First-principles data

silicon (100)-(2×1) with a single hydrogen on each dimer atom, after 6.8 H per nm² are replaced by chlorine, removal of one surface atom as SiCl2(g), 1.18 nm² slab cell | r²SCAN+rVV10 (remark: not checked against measurements; an upper bound) | removal energy at the easiest site found, with any ligands taken from the surface: 5.60 eV